Computed values

Within DFT-HSE06, Mg substituting for Al in MoSi2-type Au2Al [I4/mmm] (1 in 9) is found to have a density of states within about 0.4 eV of the Fermi level of 0.209 states/eV per atom.

Within v2-sregTM, a neutral N-site vacancy (VN) (site 1 of 5) in In8N5As3 [P3m1, #156] (supercell of 48 atoms) is found to have a density of states within about 0.4 eV of the Fermi level of 0.148 states/eV per atom.